Computed values

compound & system & theory & remark & decadic logarithm of the Eyring–Polanyi rate per bond in s⁻¹ at 80 °C with etchant at 1 mol dm⁻³ \\
\hline
F⁻ cleavage of the Si-O bond in SiH(CH3)2-OSiH3 in aqueous solution, a cluster representing a silylated oxide or low-k film & explicit solvation by 3 further H2O, 1 mol dm⁻³ etchant, by an associative mechanism & DLPNO-CCSD(T)/CBS//B3LYP-D4 plus ωB97M-V/SMD solvation & this method missed its lab check; the change with temperature is unreliable & 0.3 \\